Computed values

Task: estimate the rev-vdW-DF2 result for Rh(CH2CHCH2)(CO)2(ads) on Rh(211) (remark: this method missed its lab check on binding energies).
Answer: ΔG_ads (harmonic approximation, 200 °C, 10 Pa) -2.91 eV, ΔG_ads (harmonic approximation, 300 °C, 10 Pa) -2.61 eV and ΔG_ads (harmonic approximation, 400 °C, 10 Pa) -2.33 eV